Calculated properties

## adsorbate-free Co(0001) surface, ordered monolayer of the sulfonic acid C8H18O3S (R-SO3H → RSO3* + ½ H2, R = octyl), 3.81 molecules/nm², 1 per cell
BEEF-vdW on rev-vdW-DF2 geometries results
remark: not checked against measurements; uncertain by about 0.2 μB
coating-induced spin moment change of the ferromagnetic slab: 0.1 μB per molecule